rev-vdW-DF2 predicts that an ordered monolayer of the silanetriol C6H8O3Si (O-H* + R-Si(OH)3 → O-Si(OH)2R* + H2O, R = phenyl) on m-ZrO2(-111) (hydroxylated, 4.5 bridging OH per nm²) (2.25 molecules per nm², 1 per cell) (remark: this kind of calculation missed its lab check; such tilts were far too large; the silanes aren't cross-linked; protons moved, so the layer isn't quite the equation's product; includes a rearrangement of the surface) has a chain tilt θt away from the perpendicular to the surface of 54 degrees.

rev-vdW-DF2 predicts that an ordered monolayer of C6H6O (R-OH → RO* + H*, R = phenyl, H* on a surface anion) on bare GaN(10-10) (3.04 molecules per nm², 1 per cell) (remark: this kind of calculation missed its lab check; such tilts were far too large) has a chain tilt θt away from the perpendicular to the surface of 61 degrees.